Calculated properties

| Compound | Symmetry | Case | Theory | Result |
|---|---|---|---|---|
| monoclinic InGa4AlSb6 | Cm, monoclinic | - | MS0 | direction-averaged hole mass mh (harmonic mean) 0.065 m_e |
| tetragonal BaPd2Sb2 | P4/nmm, tetragonal | - | r2SCAN+SOC | near-Fermi-level density of states (DOS, window half-width ≈ 0.4 eV) 0.502 states/eV per atom |
| monoclinic PdNi4 | C2/m, monoclinic | (001)-oriented surface, 10.6 Å thick film | DFT (PBEsol) | workfunction 4.74 eV |
| trigonal Ca2Cu3 | P-3m1, trigonal | (11-20)-oriented surface, 8.2 Å thick film | DFT (PBEsol) | E_surf 0.93 J m-2 |
| tetragonal Ba5Sr4 | I4/mmm, tetragonal | Sr_Ba[0] center (next to 4 Ba and 4 Sr), barium-rich, 27 atoms/cell | DFT (r2SCAN) | E_form -0.02 eV |
| tetragonal Rb2TaSBr5 | I4mm, tetragonal | - | DFT (PBEsol) | conduction-band effective mass 1.10 m_e |
| AlTe | - | sheet | DFT (r2SCAN) | lattice constant a 4.106 Å; cell length b 23.75 Å; average distance from each atom to its closest neighbor 2.610 Å; thickness excluding van der Waals radii 5.639 Å; mean nearest-neighbour (NN) distance of tellurium for a coordination number of 3 2.683 Å |
| BaSrMgH6 | P3m1 | - | PBE0 | 50th-percentile optical transition energy 7.766 eV |
| rhombohedral CaZn2TeO6 | R3, rhombohedral | Cu_Zn center (site 1 of 2), substituted fraction x = 1/8 | TPSSh | calculated largest Eg near the Fermi energy 2.252 eV; calculated occupied-unoccupied gap 2.252 eV; total magnetization of the cell 1 μ_B; highest spin moment of any atom 0.684 μ_B |
| CaNi2O5 | Pmmn | (100) surface, 3.6 Å film | DFT (r2SCAN) | magnetic moment per atom 0.25 μB/atom |
| monoclinic Co2SnGe | P2_1/c, monoclinic | (010)-oriented surface, 9.4 Å thick film | MACE-MPA-0 (machine-learned potential) | E_surf 1.41 J m-2 |
| Y3IrPd2Al3 | P-62m | (10-10) surface, 6.0 Å film | hybrid DFT (HSE06) | calculated band gap 0.00 eV |